BGO in #220, Bi-site Ru, substitution level 1/8; r2SCAN meta-GGA; ΔE_sub 3.19 eV
SrSnGe in P3m1, Bi substituting for Sn, 1 in 9; DFT (PBEsol) (remark: doubtful); ΔE_sub 0.43 eV
Sn2Ge5 in #8, Ge-site B (site 3 of 10), substitution level 1/30; HSE06 hybrid DFT; ΔE_sub 0.98 eV
Zn6STe5 in #6, Zn-site Hg (site 5 of 6), substitution level 1/12; vdW-DF-cx (remark: doubtful: it includes the strain energy of another functional's geometry); ΔE_sub 0.86 eV
RuAl2 in #139, Al-site Cd, substitution level 1/32; vdW-DF-cx; ΔE_sub 1.97 eV
Sr2SnI6 in #166, Sn-site Bi, substitution level 1/4; r2SCAN+D3(BJ); ΔE_sub 1.25 eV
MgCo6P4 in #187, P-site C (9-fold site), substitution level 1/12; PET-OMAD-S (machine-learned potential); ΔE_sub 2.98 eV
ZnHfN2 in I-42d, S substituting for N, 1 in 16; TM (remark: doubtful: it includes the strain energy of another functional's geometry); ΔE_sub 1.07 eV
ScZr4N4 in #87, N-site O, substitution level 1/16; DFT (PBEsol); ΔE_sub -1.43 eV
ordered Cd0.2Zn0.8O in #119, Zn-site Cu (site 1 of 2), substitution level 1/20; HSE06 hybrid DFT (remark: doubtful: it includes the strain energy of another functional's geometry); ΔE_sub 2.28 eV
CoAg2Al2 in #107, Al-site In (12-fold site), substitution level 1/10; r2SCAN meta-GGA; ΔE_sub 0.34 eV
NbSnS2Se2 in #164, Sn-site In, substitution level 1/4; r2SCAN meta-GGA (remark: doubtful: it includes the strain energy of another functional's geometry); ΔE_sub -0.05 eV
GaAl4P4As in #82, P-site Te, substitution level 1/16; BLYP (remark: doubtful: it includes the strain energy of another functional's geometry); ΔE_sub 1.98 eV
GeHfO3 in #160, Hf-site Zr, substitution level 1/9; r2SCAN meta-GGA (remark: doubtful: it includes the strain energy of another functional's geometry); ΔE_sub 0.40 eV
AgIn2AsS2 in #119, As-site Se, substitution level 1/5; SevenNet-l3i5 (machine-learned potential); ΔE_sub -0.40 eV
YFeCo3B in P6/mmm, O substituting for B, 1 in 6; HSE06 hybrid DFT (remark: doubtful: it includes the strain energy of another functional's geometry); ΔE_sub -0.60 eV
YSc2N3 in #164, Sc-site Zr, substitution level 1/8; vdW-DF (remark: doubtful: it includes the strain energy of another functional's geometry); ΔE_sub -0.13 eV
spinel magnesium orthogermanate, O-site Si, substitution level 1/32; HSE06 hybrid DFT; ΔE_sub 10.09 eV
Y2NbIr4Si3 in #115, Si-site Ga (5-fold site), substitution level 1/12; HSE06 hybrid DFT; ΔE_sub 1.06 eV
SrHg2In2 in #139, In-site Cd, substitution level 1/10; DFT (PBEsol); ΔE_sub 0.07 eV
K3TeH in Pm-3m, Bi substituting for Te, 1 in 8; PET-OMat-S (machine-learned potential); ΔE_sub 2.33 eV
InCrO2 in #166, In-site Mg, substitution level 1/7; DFT (PBEsol); ΔE_sub -1.21 eV
Ba2CuO3 in #71, Ba-site Ti, substitution level 1/10; AM05 (remark: doubtful: it includes the strain energy of another functional's geometry); ΔE_sub -0.14 eV
BaSbAs2 in #12, Sb-site Pb, substitution level 1/8; HSE06 hybrid DFT; ΔE_sub 0.48 eV
PtAu2 in #139, Pt-site Ni, substitution level 1/9; r2SCAN meta-GGA; ΔE_sub 0.25 eV
GeSe2 in I-42d, S substituting for Se, 1 in 32; DFT (PBEsol); ΔE_sub -0.16 eV
Fr2LaAgBr6 in #225, Br-site Cl, substitution level 1/18; HSE06 hybrid DFT (remark: doubtful: it includes the strain energy of another functional's geometry); ΔE_sub -0.29 eV
Zr6In2N in #225, N-site O, substitution level 1/4; HSE06 hybrid DFT; ΔE_sub -1.88 eV
Ga4Al3As4Sb3 in #1, As-site C (site 3 of 4), substitution level 1/8; PET-MAD-S 1.6+D3(BJ) (machine-learned potential); ΔE_sub 2.47 eV
SrPtCu4 in #187, Cu-site Au (6-fold site), substitution level 1/24; r2SCAN meta-GGA; ΔE_sub -0.54 eV
GeS2 in I-42d, In substituting for Ge, 1 in 16; r2SCAN meta-GGA; ΔE_sub 0.81 eV
ilmenite-type zinc metasilicate, Zn-site Ga, substitution level 1/8; r2SCAN+D3(BJ)-ATM; ΔE_sub 2.13 eV